| compound | symmetry | case | method | remark | result |
|---|---|---|---|---|---|
| Cl diffusion along the coincidence interface of Mo(110) with Si-terminated 3C-SiC(111) | - | 6:5 lattice match, 19.5° rotation, strains of 2.3% and 0.2% in SiC | DFT (PBEsol) | the same calculation in r2SCAN missed its lab check; an idealized interface; may depend on the cell's width | activation energy in the easiest direction minus the bulk's -0.92 eV; activation energy in the easiest direction minus the bulk's, plus the segregation energy -3.03 eV |
| bare rutile TiO2(110) | - | C atom (in C2H5; bonded to 2 H and C, and to Ti of the surface) of the adsorbed product of the step ZnEt2 → ZnEt* + Et*, coverage 0.87 per nm² | r2SCAN ΔSCF on r2SCAN+rVV10 geometries | its lab check passed, but had no case like this; the product may have lower forms | core-level C 1s binding energy (from the vacuum level of the adsorbate-free surface, calibrated to one measured line) 288.70 eV |
| monoclinic HfO2 | P21/c | Si on Hf's site next to W on Hf's site, charge -2, spin 1, about C1 symmetry, nucleus: W with 6 O at 2.02 to 2.24 Å, part of the defect and with the most spin | HSE06 hybrid DFT | transition-metal guests' couplings missed their lab check; may be spin-contaminated; much of the isotropic part may be the PAW potential's error; the PAW potential made test molecules' isotropic parts too large; the orbital term is left out, and may be large; the isotropic part lacks core polarization; in a test radical the isotropic part was over 25% off the all-electron value | principal ¹⁸³W hyperfine value (smallest in size) -251 MHz; principal ¹⁸³W hyperfine value (middle in size) -257 MHz; principal ¹⁸³W hyperfine value (largest in size) -261 MHz |
| hafnon (HfSiO4) | - | hydrogen–boron defect pair (H_i–B_Si), charge -1, spin 1/2, about C1 symmetry, nucleus: H with 1 O at 0.97 Å, part of the defect, 2.1 Å from the atom with the most spin | DD-PBE0 on HSE06 geometries | this charge is never the stable one | isotropic ¹H hyperfine coupling a -0.01 MHz; axial ¹H hyperfine coupling b (A∥ = a + 2b) 2.47 MHz; net spin on the atom (in its Voronoi cell) 0.003 electrons |
| free-standing (-111) slab of monoclinic (P21/c) HfO2 with 6 cation layers | - | 2 H2O on each face, 2 Gd_Hf + 1 V_O per 44 Å² cell, dopants in the surface cation layer | r2SCAN on r2SCAN+rVV10 geometries | not checked against measurements; sensitive to the arrangement of H | change on doping in the vacuum-level step (face near the dopants minus far face) -1.49 eV |
| HfZrO4 | Pc, No. 7 | vacancy–silicon defect pair (VO–SiHf), O site, CN = 2 Hf + 2 Zr, ⟨d⟩ = 2.19 Å, M = 1 μB (q = +1) and 0 μB (q = 0), metastable geometry for q = 0 | HISS | one charge is never the lowest (negative U); such values missed their lab check | relaxation energy (charge +1, from the geometry of charge 0) 0.98 eV; Huang Rhys factor (charge +1, from the geometry of charge 0) 24; effective phonon energy (charge +1, along the +1/0 configuration coordinate) 33 meV; relaxation energy (charge 0, from the geometry of charge +1) 0.92 eV; Huang Rhys factor (charge 0, from the geometry of charge +1) 23; effective phonon energy (charge 0, along the +1/0 configuration coordinate) 32 meV |
| β-Si3N4(0001) with 6.0 NH2 and 6.0 NH per nm² | - | etch step (*N)2(*NH)Si(CF3) + HF(g) → (*N)2SiF(CF3) + *NH2 (HF breaking the Si-N back bond (to *NH)), 1.50 nm² cell | HSE06-D3(BJ)//r2SCAN+rVV10 | r2SCAN+rVV10 missed its lab check on barriers; a higher saddle may lie on the way; the path runs on past a lower adduct | activation barrier (from the adsorbed state) 2.14 eV |
| InAl3As4 | P-43m | Cr on Al's site, an ordered alloy, with the pure elements as reservoirs | r2SCAN with HSE06 band edges | not checked against measurements | formation energy with Fermi level in mid gap 1.75 eV; most stable charge with Fermi level in mid gap 0.00 e |
| gas-phase reaction WO2(CH3O)Cl + CH3OH → WO2(CH3O)2 + HCl | - | - | PW6B95-D3(BJ)//ωB97X-D3(BJ) | the same calculation in ωB97M-V missed its lab check on transition metals' reaction enthalpies | reaction enthalpy at 298 K 11.7 kJ/mol |
| Ir(111), with a quarter layer of O in fcc hollows (2×2) | - | surface Ir atom (bonded to 9 Ir, and to C and Co of the adsorbate; 1.1 Å below the adsorbate-free surface's top heavy atom) beside reacted Co(CO)3(NO) (split into C2CoNO3 (on Ir) and CO (on Ir and O)), coverage 0.98 per nm² | RPBE ΔSCF on r2SCAN+rVV10 geometries | its lab check passed, but had no case like this; other products may be lower | core-level Ir 4f7/2 binding energy (from the Fermi level, calibrated to one measured line) 60.64 eV; core-level Ir 4f7/2 binding-energy shift (relative to the substrate's own line) -0.17 eV |
| Ga2O3 in the amorphous phase | - | Ga atom (bonded to 4 O at 1.81 to 1.87 Å), defect-free quenched configuration #7 | HSE06 on r2SCAN geometries | such values missed their lab check; a learned potential made the glass | quadrupole coupling C_Q of ⁷¹Ga 9.9 MHz |
| reaction CH3OH* → CH3* + OH* on Ru(10-15) precovered with 2.4 Me-amd per nm² | - | 1.69 nm² cell, Me-amd: N,N'-dimethylacetamidinate | RPBE//rev-vdW-DF2 | the clean surface was searched harder than the layer; the clean surface's cell may differ in width | energy of the transition state less that on the clean surface, both relative to the gas 0.70 eV |
| bare Cu2O(111) | - | surface Cu atom (bonded to H and O; 1.1 Å below the adsorbate-free surface's top heavy atom; one of 3 alike) beside reacted trisilylamine (split into H8NSi3 (on Cu and O) and H (on Cu)), coverage 0.81 per nm² | r2SCAN on r2SCAN+rVV10 geometries | another termination may be more stable; the surface is metastable, as it has a lower form; other products may be lower | Bader charge of Cu (ground state) 0.38 e; Bader charge of Cu (with the core hole, counting its charge) 0.91 e; range of the initial-state Cu 2p3/2 shifts over the like atoms (highest less lowest) 0.22 eV |
| aqueous scission of the indium–oxygen bond in In(OH)2(H2O)-OIn(OH)2(H2O) (a molecular model for In2O3) by HF in the presence of H3O⁺ | - | reactants plus 3 explicit H2O, preformed etchant complex conc. 1 M, incoming group attaches to the metal first | ωB97M-V/SMD//B3LYP-D4 | this method missed its lab check; a structure keeps a stray imaginary mode; the metal has fewer neighbors than in many solids, so may react far more easily than its film; the metal may hold too few waters; ωB97M-V's barriers on metals are below measured ones; forms with a further bridge, which can be much lower, were left out | Gibbs energy barrier at 25 °C (largest rise from the reactants or any minimum reached first) 51.1 kJ/mol; log10 of the Eyring rate per bond in s⁻¹ (25 °C, 1 mol/L of preassociated etchant) 3.8 |
| gas-phase dissociative ionization e⁻ + Mo(NCMe)2 → Mo(NCMe)⁺ (rearranged) + MeCN + 2 e⁻ | - | NCMe: acetonitrile | r2SCAN-D4//ωB97X-D3(BJ) | not checked against measurements | thermochemical threshold energy at 0 K 7.71 eV |
| a-InGaZnO (In:Ga:Zn = 4:1:1) | - | In atom (bonded to 4 O and 1 H; to 5 O without the defect; 1.86 Å from the defect) at interstitial H (charge -1; as H on metal; nearest metals Zn at 1.6 Å, In at 1.9 Å, Ga at 2.8 Å, In at 2.9 Å and Ga at 3.0 Å) | r2SCAN meta-GGA | such values missed their lab check, which had only other elements; a learned potential made the glass; usually not the lowest form at this charge; includes a lasting rearrangement of the glass | quadrupole coupling C_Q of ¹¹⁵In -300 MHz; field-gradient asymmetry η 0.12 |
| A-type La2O3 | - | nitrogen–hafnium defect pair (NO–HfLa), charge +1, spin 1/2, on the O site with 6 La at a mean 2.73 Å, about C1 symmetry, nucleus: La with 6 O at 2.36 to 2.71 Å and 1 N at 2.75 Å, 2.75 Å from the atom with the most spin | HSE06 hybrid DFT | this charge is never the stable one; the isotropic part lacks core polarization | isotropic ¹³⁹La hyperfine coupling a -12.1 MHz; axial ¹³⁹La hyperfine coupling b (A∥ = a + 2b) 1.72 MHz |
| extra O atom at an interstitial site near the amorphous Al2O3/amorphous InGa3Zn2O8 interface | - | 1.9 Å into the amorphous InGa3Zn2O8 from interface 1, bonded to 2 Ga + 1 Zn at charge +1, bonded to 1 Ga + 1 In + 1 Zn at charge -2, Fermi level at the VBM of amorphous InGa3Zn2O8, against O2 molecules | r2SCAN meta-GGA | one site in one model; includes a wider rearrangement of the stack; the defect moves or rebonds away from this site; not converged with the cell's size; not checked against measurements | formation energy (charge -2) 2.53 eV |
| interstitial H near the interface of amorphous HfO2 on amorphous In2O3 | - | 0.6 Å into the amorphous In2O3 from interface 1, bonded to 1 O at charge +1, bonded to 2 Hf + 1 In at charge -1 | HSE06 hybrid DFT | one site in one model; one charge is only metastable; its depth differs with its charge; this method missed its lab check | transition level above valence band of amorphous In2O3 (+1/0) 5.48 eV; transition level below conduction band of amorphous In2O3 (+1/0) -3.44 eV; transition level above valence band of amorphous HfO2 (+1/0) 5.77 eV; transition level below conduction band of amorphous HfO2 (+1/0) -0.21 eV; transition level above valence band of amorphous In2O3 (+1/-1) 3.27 eV; transition level below conduction band of amorphous In2O3 (+1/-1) -1.23 eV |
| clean (111) surface of silicon in its 2×2 adatom reconstruction | - | reaction GeH3SiH3(g) → GeH3* + SiH3* (dissociative adsorption; GeH3 goes to the Si adatom and SiH3 to the Si rest atom) at an adatom and the nearest rest atom (bare Si and bare Si), in-plane supercell area 1.54 nm² | r2SCAN+rVV10 | - | Ge-Si distance at the transition state (a bond that the reaction forms) 2.98 Å; Si-Si distance at the transition state (a bond that the reaction forms) 2.82 Å; Ge-Si distance at the transition state (a bond that the reaction breaks) 2.52 Å; lower bound on the transition state's imaginary frequency 163 cm-1 |
| As-doped γ-InSe (space group R3m), 3.12% As on the Se sublattice, 5.3×10²⁰ cm⁻³ | - | bulk layered crystal, periodic array of neutral dopants, site beside 3 In (in its layer's lower half, along z), at the undoped r2SCAN+rVV10 lattice, site symmetry 3m | r2SCAN on r2SCAN+rVV10 geometries | not checked against measurements; another form is close in energy, and other methods may prefer it | change from spin-orbit coupling in the Fermi level's depth in the band (undoped host with as many holes in rigid bands) 0.013 eV |
| the reaction Ru(Me-amd)2(CO)2* → Ru(Me-amd)(CO)2* + Me-amd* on Al-terminated RuAl(100) precovered with 14.9 Al per nm² | - | 1.61 nm² cell, Me-amd: N,N'-dimethylacetamidinate | harmonic transition-state theory on RPBE//rev-vdW-DF2 | the surface itself rearranges; the layer is metastable; DFT didn't follow the whole path; may be too fast, as any rise to the separated fragments isn't counted; the reactant is unbound in this method, so this means little | log10 of the forward rate constant in s⁻¹ (200 °C) -3.7; log10 of the forward rate constant in s⁻¹ (300 °C) -1.0; log10 of the forward rate constant in s⁻¹ (400 °C) 0.9 |
| a-InGaZnO (In:Ga:Zn = 1:4:1) | - | Zn atom (bonded to 4 O; to 5 O without the defect; 3.74 Å from the defect) at an O vacancy (charge +2; the missing O was bonded to 2 Ga and 1 Zn; nearest metals Ga at 2.0 Å, Ga at 2.3 Å, Ga at 2.6 Å, Zn at 2.7 Å and In at 3.4 Å) | LAK on r2SCAN geometries | such values missed their lab check; a learned potential made the glass; includes a lasting rearrangement of the glass | quadrupole coupling C_Q of ⁶⁷Zn 20.8 MHz |
| amorphous InGaZnO4 (cooled at 3 K/ps) | - | O atom (bonded to 2 In and 2 Zn; 3.25 Å from the defect) at an O vacancy (charge +2; the missing O was bonded to 1 Ga and 2 Zn; nearest metals Zn at 2.1 Å, Ga at 2.1 Å, Zn at 2.9 Å, In at 2.9 Å and Ga at 3.1 Å) | HSE06 on r2SCAN geometries | such values missed their lab check; a learned potential made the glass; includes a lasting rearrangement of the glass | quadrupole coupling C_Q of ¹⁷O 2.80 MHz |
| OH-terminated 4H-SiC(0001), one OH per outermost Si atom | - | ordered monolayer of the silanetriol C11H24O3Si (O-H* + R-Si(OH)3 → O-Si(OH)2R* + H2O, R = undec-10-enyl), areal density 4.88 nm⁻², 2-molecule supercell | BEEF-vdW on rev-vdW-DF2 geometries | not checked against measurements; on the hexagonally stacked one of this polytype's two terraces; the silanes aren't cross-linked | reaction energy per molecule (from the uncoated surface and the gas, negative if favourable) 0.07 eV |
| SiO2/Si(001) (model 3) | - | Si dangling bond (backed by three Si, a centre of the Pb family) near the interface, 0.9 Å into the Si from interface 1, total charge 0, reaction: Si-H + H2O → Si-OH + H2 | HISS | one path at one site in one model; the reactants have a lower arrangement; not checked against measurements | forward barrier 1.47 eV; reaction energy (final less initial state) -0.47 eV |
| bare α-Al2O3(1-102) slab | - | ordered monolayer of the sulfonic acid C10H5F17O3S (R-SO3H → RSO3* + H*, R = 1H,1H,2H,2H-perfluorodecyl, H* on a surface anion), areal density 2.74 nm⁻², 2-molecule supercell | BEEF-vdW on rev-vdW-DF2 geometries | not checked against measurements | reaction energy per molecule (from the uncoated surface and the gas, negative if favourable) -3.75 eV |
| F-covered Ta(110) (3.3 F atoms per nm² on the terrace) | - | etch step *TaF3 + *F → TaF4(g) (the Ta is an adatom, and takes F from the terrace), 1.23 nm² slab cell | rev-vdW-DF2//r2SCAN+rVV10 | not checked against measurements; the initial surface has a lower form | reaction energy (to the adsorbed products, before desorption) -0.06 eV; reaction energy (to the adsorbed product in its lowest form found) -0.30 eV |
| hydroxylated m-ZrO2(-111) slab with 4.5 bridge-bonded OH per nm² of surface | - | C atom (in C7H11NZr; bonded to 3 H and N; one of 2 alike) of the adsorbed product of the step O-H* + O-Zr(C5H5)(NMe2)2* → (O)2Zr(C5H5)(NMe2)* + HNMe2 (earlier: ZrCp(NMe2)3 binds at O-H and loses NMe2 as HNMe2), surface coverage 0.75 nm⁻² | r2SCAN ΔSCF on r2SCAN+rVV10 geometries | not checked against measurements; the product may have lower forms | core-level C 1s binding-energy shift (relative to C bonded to 3 H and N in gaseous ZrCp(NMe2)3) -0.90 eV; initial-state part of the C 1s shift (relative to C bonded to 3 H and N in gaseous ZrCp(NMe2)3) 0.17 eV; final-state (screening) part of the C 1s shift (relative to C bonded to 3 H and N in gaseous ZrCp(NMe2)3) -1.07 eV |
| tetragonal GeO2 | - | fluorine–arsenic defect pair (FO–AsGe), charge +1, spin 1/2, about Cs symmetry, nucleus: O with 3 Ge at 1.87 to 1.91 Å, 4.33 Å from the atom with the most spin, mean of 2 alike | r2SCAN on HSE06 geometries | this charge is never the stable one; in a test radical the isotropic part was over 25% off the all-electron value | isotropic ¹⁷O hyperfine coupling a -16.2 MHz; axial ¹⁷O hyperfine coupling b (A∥ = a + 2b) -1.86 MHz |
| Si0.5Ge0.5(100)-(2×1):H (one H bonded to each dimer atom) | - | band of the Hf-N stretch of N bonded to two C and Hf (mixed with the rock of CH3 bonded to C; 2 modes per cell) at the reacting site after the step Si-H* + Hf(NEtMe)4 → Si-Hf(NEtMe)3* + HNEtMe, 1.2 nm² per periodic cell | rev-vdW-DF2 | one random arrangement of the alloy; the product may have lower forms | mean length of the stretching bonds 2.016 Å |
| cubic Ga7AlAs8 | F-43m, No. 216 | gold substitutional on aluminum (AuAl), alloy with an ordered atomic arrangement | r2SCAN with HSE06 band edges | a further charge may be stable | highest stable charge 0.00 e; lowest stable charge -2 e |